According to r2SCAN, interstitial N at the Σ11 (113)[1-10] symmetric tilt grain boundary in L12 Al3Sc (most stable site, one solute atom per 1.11 nm²) has a shortest N–Al interatomic distance involving the solute of 1.92 Å, a shortest N–Sc interatomic distance involving the solute of 2.17 Å, a Bader charge on the N solute atom of -2.48 e and a N solute Voronoi volume of 10.2 Å^3.
According to HISS, Re on Si's site in α-quartz SiO2 (space group P3221) (net spin 4 μB at charge -1 and 3 μB at charge -2, in a metastable form at charge -1) has a configuration-coordinate difference ΔQ between the q = -1 and q = -2 equilibrium geometries of 11.55 amu^½ Å and a max. atomic displacement, -1/-2 of 1.50 Å.
At the r2SCAN + Boltzmann transport with electron-phonon scattering level, Ti2InN (space group P63/mmc) (remark: this method missed its lab check) shows a phonon-limited electrical resistivity along a at 295 K of 32.9 μΩ cm, a ρph along the c axis at 295 K of 36.1 μΩ cm, an electron-phonon resistivity ρe-ph at 295 K (inverse of the orientationally averaged conductivity) of 33.9 μΩ cm and an electron mean free path λ at 295 K, from the ρλ product and the phonon-limited resistivity of 4.99 nm.
According to rev-vdW-DF2, an ordered monolayer of the thiol C11H22S (R-SH → RS* + H*, R = undec-10-enyl, H* on a surface anion) on TiO₂ (anatase, (101) surface, no adsorbates) (2.58 × 10¹⁴ molecules/cm², 1 per cell) (remark: this kind of calculation missed its lab check; protons moved, so the layer isn't quite the equation's product) has a film thickness from the topmost atom of the uncoated substrate to the topmost atom of the monolayer, ignoring hydrogen of 8.4 Å.
At the r2SCAN level, an In atom (bonded to 5 O and 1 H; to 6 O without the defect; 2.27 Å from the defect) at an O vacancy holding one H (charge +1; as H on metal; the missing O was bonded to 3 In and 1 Ga; nearest metals Ga at 2.1 Å, In at 2.2 Å, In at 2.3 Å, In at 2.6 Å and Zn at 3.6 Å) in amorphous indium gallium zinc oxide with an atomic ratio of In:Ga:Zn = 3:2:1 (remark: not checked against measurements; a learned potential made the glass; without the cell's charged background, about 0.2 eV higher per unit of positive charge; with the core hole its sign may differ) shows a ΔEB(In 1s, initial state) with respect to the pristine-film In average of -0.23 eV and an initial-state ΔBE(In 1s) vs. the same atom without the defect of 0.38 eV.
At the r2SCAN+rVV10 level, a free-standing (1̄01) slab of monoclinic (P21/c) ZrO₂ with 16 cation layers (adsorbate-free) (remark: not checked against measurements) shows an average bond length in cation layer 1 from the surface (averaged over both surfaces) of 2.045 Å, an average bond length in cation layer 2 from the surface (averaged over both surfaces) of 2.140 Å, an average bond length in cation layer 3 from the surface (averaged over both surfaces) of 2.162 Å, an average bond length in cation layer 4 from the surface (averaged over both surfaces) of 2.142 Å, an average bond length in cation layer 5 from the surface (averaged over both surfaces) of 2.143 Å and an average bond length in cation layer 6 from the surface (averaged over both surfaces) of 2.144 Å.
According to r2SCAN ΔSCF on r2SCAN+rVV10 geometries, a surface Zn atom (bonded to 4 O; 2.6 Å below the adsorbate-free surface's top heavy atom) beside the adsorbed product of the step O-H* + O-HfCl3* → (O)2HfCl2* + HCl (earlier: HfCl4 binds at O-H and loses Cl as HCl) on amorphous InGaZnO₄ with a surface OH density of 6.9 nm⁻² (surface coverage 0.86 nm⁻²) (remark: its lab check passed, but had no case like this; one small patch, and a learned potential made the glass; the surface is metastable, as it has a lower form; its calibration, in a metal, may not carry over; the product may have lower forms) has a Zn 2p3/2 core-electron binding energy (CEBE) from the adsorbate-free substrate's vacuum level on a scale anchored to one measured line of 1026.04 eV.
At the r2SCAN level, an In atom (neighbours O at 2.05, 2.13, 2.13, 2.22 and 2.29 Å; nearest metal Ga at 3.27 Å; 2.25 Å from the defect) at an O vacancy (charge +1; the missing O was bonded to 4 In; nearest metals In at 2.2 Å, In at 2.3 Å, In at 2.3 Å, In at 2.4 Å and In at 3.6 Å) in a-InGaO (In:Ga = 3:1) (remark: not checked against measurements; a learned potential made the glass; it may ionize in a larger cell; this method's Ga and In couplings were 30 to 70% too small in two measured radicals; the isotropic part lacks core polarization; this form is never the stable one in HSE06) shows an isotropic hyperfine parameter a for In-115 of 548 MHz, a smallest-magnitude principal value of the ¹¹⁵In hyperfine tensor of 528 MHz, a principal hyperfine parameter Aii of ¹¹⁵In (second largest in magnitude) of 531 MHz and a ¹¹⁵In hyperfine coupling tensor principal component (largest in magnitude) of 585 MHz.
According to HISS, hydrogen interstitial near the heterointerface of an amorphous SiO₂ film on amorphous InGaZnO₄ (0.6 Å inside a-SiO₂ from interface 2, coordinated by 1 O (q = +1) or 1 Si (q = -1), EF = EV of a-InGaZnO₄, H₂ molecule reference) (remark: one site in one model; not checked against measurements) has a formation energy, charge state +1 of -3.69 eV.
At the ωB97M-V//r2SCAN+rVV10 level, the reaction Ru(tmm)(CO)3 → Ru(tmm)(CO)2* + CO (Ru(tmm)(CO)3 = tricarbonyl(trimethylenemethane)ruthenium) at a full inhibitor layer of ethanol (bound by EtOH + OH* → C2H5O* + H2O; 4.7 per nm²), less one molecule per cell, on OH-terminated amorphous Ta₂O₅ (4.7 OH nm⁻²) (lateral cell area: 1.27 nm²) (remark: not checked against measurements; one patch of a glass that a learned potential made; the slab has a lower form) shows a reaction energy from the separated reactants to the adsorbed products of 0.88 eV and an energy of the separated products relative to the separated reactants of 0.99 eV.
According to RPBE//rev-vdW-DF2, the reaction Ir(MeCp)* → Ir(cyclo[C(CH2)CHCHCHCH])* + H* on Ir(211) (remark: this method puts whole depositions too far uphill) has a ΔE of reaction with adsorbates at infinite separation of -0.55 eV.
At the r2SCAN+rVV10 level, TiCl4 adsorbed on Ge(111), with one Cl on each top Ge atom (coverage 0.80 per nm², intact) shows a deformation energy of the surface of 0.00 eV, an adsorbate contribution to the deformation energy of 0.00 eV, an interaction energy of the deformed adsorbate and surface of -0.32 eV, a nonlocal vdW term of the adsorption energy of -0.23 eV, a ΔZPE_ads of 0.01 eV and a top harmonic vibrational wavenumber of the adsorbate of 505 cm-1.
At the scalar-relativistic r2SCAN level, an isolated Br⁰–Zr⁰ atom pair (zero of energy at infinitely separated atoms, lowest electronic state obtained) (remark: not checked against measurements) shows an interaction energy at a separation of 0.7 Å of 677.0 eV, an interaction energy at a separation of 0.8 Å of 421.0 eV and an interaction energy at a separation of 0.9 Å of 273.3 eV.
According to DD-r2SCAN, Os_C in cubic diamond (C) (ground-state structure at each charge state q) has an E(0/-) - E_VBM of 5.27 eV, a shift per unit pressure of the (0/-1) defect level measured from the valence band edge, ET − EV of 4 meV/GPa and a pressure coefficient of the energy separation from the (0/-1) level up to the CBM of 1 meV/GPa.
At the rev-vdW-DF2 level, SiH₃I* → SiH₂I* + H* on the Si-terminated NbSi₂(101̄2) surface (remark: not checked against measurements; a bond is so stretched that an adsorbate may be little more than its pieces) shows a ΔE of reaction with adsorbates at infinite separation of -1.32 eV.
According to PBE0-D3(BJ)/SMD//B3LYP-D4, the formation of AlF₃(H₂O) and Al(OH)₃(H₂O) from HF and Al(OH)₂(OAlF₂(H₂O))(H₂O) in aqueous solution (1 M undissociated species in pure water, implicit solvent only) (remark: checked against only a few measurements; the continuum hydrates HF too weakly) has a ΔrG(25 °C) of -9.5 kJ mol⁻¹.